DFT results

According to rev-vdW-DF2, the band of the antisymmetric Hf-O stretch of O bonded to three Hf (the 2nd highest in wavenumber of 3 such; one mode per cell) at the reacting site before the step O-H* + (O)2HfCl2* → (O)3HfCl* + HCl (earlier: HfCl4 binds at O-H and loses Cl as HCl, then the grafted group loses Cl as HCl to another O-H; one surface proton had also moved) on HfO<sub>2</sub>(001) (monoclinic, hydroxylated, 7.6 bridging OH/nm²) (A<sub>cell</sub> = 1.1 nm²) has an average interatomic distance in the bonds that stretch of 2.045 angstrom.

According to GGA-PBEsol, the band of the Si-O stretch of O bonded to Hf and Si (mixed with the Hf-O stretch of O bonded to Hf and Si; one mode per cell) at the reacting site after the step O-HfBr3* + H → O-HfBr2* + HBr (earlier: HfBr4 binds at O-H and loses Br as HBr) on hydroxylated α-cristobalite SiO<sub>2</sub>(101) (single silanols, 4.9 OH/nm²) (A<sub>cell</sub> = 1.6 nm²) (remark: the product may have lower forms) has an average interatomic distance in the bonds that stretch of 1.620 angstrom.

At the rev-vdW-DF2 level, the band of the symmetric Ga-C stretch of CH3 bonded to Ga (one mode per cell) at the reacting site after the step Ga(CH3)3(g) → Ga(CH3)2* + CH3* (at two bonded surface atoms (bare Si and bare Si)) on H/Si(110) (H-capped everywhere but the reacting site) (A<sub>cell</sub> = 1.3 nm²) (remark: the product may have lower forms) shows an average interatomic distance in the bonds that stretch of 1.982 angstrom.

At the rev-vdW-DF2 level, the band of the antisymmetric C-H stretch of CH3 bonded to Ru (2 modes per cell) at the reacting site after the step Pt(MeCp)Me3 → Pt(MeCp)Me2* + Me* on Ru(0001)-(2×2)-O (hcp hollow, 1/4 ML) (A<sub>cell</sub> = 1.0 nm²) (remark: the product may have lower forms) shows an average interatomic distance in the bonds that stretch of 1.102 angstrom.

At the rev-vdW-DF2 level, the band of the antisymmetric C-H stretch of CH3 bonded to N (the higher in wavenumber of 2 such; 3 modes per cell) at the reacting site after the step S-H* + Hf(NMe2)4 → S-Hf(NMe2)3* + HNMe2 on Ge(100)-(2×1) surface made up of H–Ge–Ge–SH dimers with all SH groups on one side of the row (A<sub>cell</sub> = 1.3 nm²) (remark: the product may have lower forms) shows an average interatomic distance in the bonds that stretch of 1.101 angstrom.

At the GGA-PBEsol level, the band of the symmetric N-H stretch of NH2 bonded to Si (one mode per cell) at the reacting site after the step N-H* + HfCl4 → N-HfCl3* + HCl on β-Si<sub>3</sub>N<sub>4</sub>(0001) with 6.0 NH<sub>2</sub>/nm² and 6.0 NH/nm² (A<sub>cell</sub> = 1.5 nm²) (remark: the product may have lower forms) shows an average interatomic distance in the bonds that stretch of 1.019 angstrom.

At the r²SCAN+rVV10 level, the band of the Si-H stretch of SiH bonded to four Mo (one mode per cell) at the reacting site before the step SiH2* → SiH* + H* (earlier: SiH4 dissociates at its bond to H, then the fragment gives H to the face) on adsorbate-free Mo(110) (A<sub>cell</sub> = 1.1 nm²) shows an average interatomic distance in the bonds that stretch of 1.487 angstrom and a Cartesian interatomic force constant along the bond of 16.6 eV/Å².

According to GGA-PBEsol, the band of the Mo-Cl stretch of Cl bonded to Mo (mixed with the Al-Cl stretch of Cl bonded to Al and Mo; one mode per cell) at the reacting site after the step MoO2Cl2 → MoO2Cl* + Cl* on adsorbate-free Al(111) (A<sub>cell</sub> = 1.1 nm²) (remark: the product may have lower forms) has an average interatomic distance in the bonds that stretch of 2.305 angstrom.

At the GGA-PBEsol level, the band of the Al-O stretch of O bonded to Al, C and Ga (mixed with the skeletal bend at O bonded to Al, C and Ga; one mode per cell) at the reacting site after the step O-AlMe(OiPr)* + H2O → O-Al(OH)(OiPr)* + CH4 (earlier: AlMe2(OiPr) monomer binds at O-H and loses Me as CH4) on a-InGaZnO<sub>4</sub> terminated by OH at an areal density of 6.9 nm⁻² (A<sub>cell</sub> = 1.2 nm²) (remark: one small patch, and a learned potential made the glass; the product may have lower forms) shows an average interatomic distance in the bonds that stretch of 1.840 angstrom.